Crystal	Space group	Case	Theory	Result
SnPI	Cm	-	DFT (LDA)	electron effective mass m* 0.24 mₑ
Ga3ScAl2N6	P31m	-0.5% biaxial strain in the (0001) plane	DFT-PBE	electron effective mass m* 0.25 mₑ
Hf2PdH2	I4/mmm	+3% biaxial strain in the (001) plane	SevenNet-l3i5 (machine-learned potential)	E_strained − E_unstrained 4.398 meV atom⁻¹; mean in-plane stress (negative in compression) 1.827 GPa
MgCo6Ge3Si3	P-6m2	-	DFT-PBEsol	density of states N(E) averaged over approximately EF ± 0.4 eV 0.556 states/eV per atom